[r2SCAN] H impurity in a Σ3 [1-10](112) symmetric tilt boundary of FCC Al, interstitial site, solute coverage 5.12 atoms/nm² (remark: the solute changed the boundary's structure): minimum H-Al internuclear distance = 1.77 Å, grain boundary expansion relative to the clean boundary, measured along the boundary normal = 0.01 Å